amorphous 3:1:2 indium-gallium-zinc oxide, Zn atom (with a share of the trapped electrons; neighbours O at 1.99, 2.01 and 2.08 Å; nearest metal In at 2.69 Å; 1.78 Å from the defect) at an O vacancy holding one H (charge -1; as H on metal; the missing O was bonded to 1 In and 2 Zn; nearest metals Zn at 1.8 Å, In at 1.9 Å, Zn at 1.9 Å, In at 3.1 Å and Ga at 3.5 Å) / HSE06 ΔSCF on r2SCAN geometries (remark: not checked against measurements; a learned potential made the glass; it may ionize in a larger cell; metals trap two of the electrons, and in HSE06 such forms are almost never as stable as charge +1; without the cell's charged background, about 0.2 eV higher per unit of positive charge) / XPS chemical shift ΔEb of the Zn 2p level relative to its mean in the defect-free film 0.12 eV
InGaZnO4 in P2/m, W substitutional on In next to antisite Zn on the Ga sublattice, with its cations ordered, on the In site with 6 O neighbours at a mean 2.19 Å, net spin 0 μB at charge +2 and 1 μB at charge +1 / DD-r2SCAN + one-dimensional multiphonon theory with HSE06 coupling (remark: near or past the s-wave limit, so it only shows fast capture; such values missed their lab check badly, and real capture can be far faster) / direct multiphonon-emission cross section for conduction-band electron capture at 300 K, q = +2 6e-13 cm²
α-quartz SiO2(10-10) with 7.6 vicinal silanols per nm², after adsorbing 4.6 HCl per nm², 1.31 nm² cell / HSE06//r2SCAN+rVV10 / vacuum level shift relative to the unmodified surface, referenced to the electrostatic potential deep in the slab 0.30 eV
bare m-ZrO2(001) + 11.2 HCl(ads)/nm² in a rearranged geometry, reaction HCl(g) → HCl(surface, split or whole), 1.07 nm² cell / rev-vdW-DF2//r2SCAN+rVV10 (remark: not checked against measurements; a rebuilt layer, which a real surface needn't reach) / mean ΔE_rxn from zero up to this coverage -1.05 eV / coverage-averaged reaction energy, 8.4 nm⁻² → this coverage -0.41 eV
bare In0.5Ga0.5As(110), S atom (bonded to 2 H, and to Ga of the surface) of intact adsorbed H2S, coverage 0.69 per nm² / PBEsol ΔSCF on r2SCAN+rVV10 geometries (remark: not checked against measurements; the alloy is an ordered stand-in) / shift in S 2p3/2 core ionisation energy relative to sulfur attached to 2 H in H2S gas -1.92 eV
Ru in P63/mmc, Ta_Ru-O_i pair, 96-site supercell, 3.13 Å apart, sharing 2 host neighbours, O beside 4 Ru / RPBE on rescaled r2SCAN geometries (remark: not checked against measurements; may not be converged with the k-mesh) / pair binding energy (positive when binding is favorable) -0.017 eV
CH3CH2OH* dissociation to CH3CHOH* + H* on CH2CHCH2/Rh(111) with 3.0 CH2CHCH2 species/nm², 1.01 nm² cell / RPBE//rev-vdW-DF2 (remark: not checked against measurements) / ΔE of reaction with adsorbates at infinite separation 0.62 eV
gas-phase dissociation Ir(iPr-amd)(C2H4)⁺ → Ir(C2H4) + iPr-amd⁺ (rearranged), iPr-amd: N,N'-diisopropylacetamidinato / ωB97M-V//ωB97X-D3(BJ) (remark: not checked against measurements) / D(0 K) 3.16 eV